Within DD-r2SCAN, interstitial Ta in monoclinic HfO2 (P21/c) (net spin 0 μB at charge +3 and 1 μB at charge +2) (remark: the spin is unsure; a lower electronic state was found; the host also self-traps holes; such values missed their lab check) is found to have an E_em^vert (h⁺ capture, initial q = +2) of 2.83 eV and a vertical excitation energy from the VBM to the defect level, initial charge state +3 of 4.82 eV.